Computed values

Li₃Sc₂TiS₆ (C2/m) by r2SCAN -> distance to the next valence band of its spin 1.16 eV
C₈H₁₆MnN₆O₈ (P2₁/c) by r2SCAN+rVV10 -> distance to the next valence band of its spin 0.00 eV, distance to the valence top of the other spin 0.88 eV
CuCrHfS₄ (P2/m) by r2SCAN -> distance to the next valence band of its spin 0.00 eV
Ba2FeSbS5 (Pnma) by r2SCAN+rVV10 -> distance to the next valence band of its spin 0.03 eV